First-principles data

According to DFT-HSE06, an O vacancy with added 2 H near the interface of amorphous Al2O3 on amorphous InGaZn4O7 (2.2 Å into the amorphous InGaZn4O7 from interface 1) (remark: one site in one model; a metastable level; the glass itself may hold the carrier; this method missed its lab check) has a (+1/0) charge transition level above the a-InGaZn4O7 VBM of 0.72 eV.